When NiPtSi2 (space group P21/m) is calculated with DFT (r2SCAN), the ΔH<sub>f</sub> is -0.59 eV per atom. We ran r2SCAN+rVV10 on MgC2 (space group P42/mnm) and found that its ΔH<sub>f</sub> is 0.31 eV per atom. Measurements on MgC2 (P42/mnm) find a formation enthalpy of 21 kcal/mol (298 K). When LuInB<sub>2</sub>O<sub>6</sub> (space group R-3) is calculated with DFT (r2SCAN), the ΔH<sub>f</sub> is -2.80 eV per atom. When MoGa3Al (space group R-3m) is calculated with r2SCAN+rVV10, the ΔH<sub>f</sub> is -0.13 eV per atom. We ran DFT (r2SCAN) on TaSc<sub>3</sub>C<sub>2</sub> (space group R-3m) and found that its ΔH<sub>f</sub> is -0.56 eV per atom. We ran r2SCAN+rVV10 on Sc<sub>20</sub>Cs<sub>9</sub>S<sub>32</sub> (space group P-3m1) and found that its ΔH<sub>f</sub> is -2.07 eV per atom. We ran HSE06+D3 on Cu<sub>2</sub>SiSe<sub>2</sub>S (space group Cmc2<sub>1</sub>) and found that its ΔH<sub>f</sub> is -0.43 eV per atom. We ran r2SCAN+rVV10 on AgCuPd<sub>2</sub> (space group R-3m) and found that its ΔH<sub>f</sub> is -0.07 eV per atom. When Sn<sub>2</sub>TeSe (space group R-3m) is calculated with r2SCAN+rVV10, the ΔH<sub>f</sub> is -0.35 eV per atom. When LaBaSiO<sub>3</sub>N (space group Pnma) is calculated with DFT (r2SCAN), the ΔH<sub>f</sub> is -2.88 eV per atom. We ran r2SCAN+U on FeTaO<sub>4</sub> (iron orthotantalate) (space group C2/m) and found that its ΔH<sub>f</sub> is -2.58 eV per atom. We ran DFT (r2SCAN) on CuNi<sub>7</sub>Ge<sub>2</sub>Si<sub>2</sub> (space group P-62m) and found that its ΔH<sub>f</sub> is -0.36 eV per atom. We ran r2SCAN+rVV10 on Sc<sub>2</sub>LiNaTe<sub>4</sub> (space group R3m) and found that its ΔH<sub>f</sub> is -1.40 eV per atom. We ran DFT (r2SCAN) on VTa<sub>3</sub>P<sub>4</sub> (space group Pmm2) and found that its ΔH<sub>f</sub> is -0.97 eV per atom. When ScCsTeSe (space group P-3m1) is calculated with r2SCAN+rVV10, the ΔH<sub>f</sub> is -1.65 eV per atom. We ran DFT (r2SCAN) on Sc2ZrGe3 (space group Pnma) and found that its ΔH<sub>f</sub> is -0.87 eV per atom. When La23TcO24(O2)12 (space group Pm) is calculated with DFT (r2SCAN), the ΔH<sub>f</sub> is -3.02 eV per atom. When MnSr<sub>2</sub>O<sub>3</sub> (space group Pnma) is calculated with r2SCAN+U, the ΔH<sub>f</sub> is -2.63 eV per atom. When MnHf2N4 (space group Fd-3m) is calculated with DFT (r2SCAN), the ΔH<sub>f</sub> is -1.10 eV per atom. We ran DFT (r2SCAN) on CoBaN (space group Pnma) and found that its ΔH<sub>f</sub> is -0.55 eV per atom. When CF-type calcium monoaluminate is calculated with PBE0, the ΔH<sub>f</sub> is -3.14 eV per atom. In experiments on CaAl2O4 (P21/c), the formation enthalpy is -560 kcal/mol, or -3.47 eV/atom (298 K). We ran r2SCAN+rVV10 on NbGaSb (space group P4/nmm) and found that its ΔH<sub>f</sub> is -0.33 eV per atom. When V<sub>3</sub>BiO<sub>9</sub> (space group C222<sub>1</sub>) is calculated with DFT (r2SCAN), the ΔH<sub>f</sub> is -2.27 eV per atom. We ran DFT (r2SCAN) on Mo<sub>2</sub>ZrO<sub>6</sub> (space group P2<sub>1</sub>/c) and found that its ΔH<sub>f</sub> is -2.61 eV per atom. When K<sub>2</sub>SeCl<sub>4</sub> (space group I4/mmm) is calculated with r2SCAN+rVV10, the ΔH<sub>f</sub> is -1.50 eV per atom. When Ta<sub>5</sub>PaBa<sub>3</sub>O<sub>18</sub> (space group P321) is calculated with DFT (r2SCAN), the ΔH<sub>f</sub> is -3.33 eV per atom. When Ta<sub>5</sub>La<sub>4</sub>PbCs<sub>3</sub>O<sub>21</sub> (space group P1) is calculated with DFT (r2SCAN), the ΔH<sub>f</sub> is -3.07 eV per atom. When Cd<sub>10</sub>P<sub>2</sub>O<sub>4</sub>S<sub>9</sub>F<sub>4</sub> (space group P-4) is calculated with r2SCAN+rVV10, the ΔH<sub>f</sub> is -1.40 eV per atom. When NdYb2Ag2 (space group P4/mbm) is calculated with DFT (r2SCAN), the ΔH<sub>f</sub> is -0.26 eV per atom. When BeSiB2As4 (space group I-4) is calculated with hybrid DFT (HSE06), the ΔH<sub>f</sub> is -0.13 eV per atom. We ran DFT (r2SCAN) on Nb<sub>6</sub>Ba<sub>4</sub>O<sub>13</sub> (space group I4mm) and found that its ΔH<sub>f</sub> is -2.88 eV per atom. When WTe2 (space group Pnma) is calculated with r2SCAN+rVV10, the ΔH<sub>f</sub> is -0.12 eV per atom. Experiment gives WTe2 (Pmn21) a formation enthalpy of -38 kJ/mol (single crystal, 298.15 K, fluorine combustion calorimetry).